DFT results

Sc3PdGe3 in C2/m, (100) surface, 9.5 Å film by HISS → density of states within about 0.2 eV of the Fermi level 0.445 states/eV per atom